Q: What does GLLB-SC give for Mg2ZnSe2Te (space group I-4m2) (+3.38% shear strain between [100] and [001])?
A: The calculated smallest direct gap is 2.988 eV.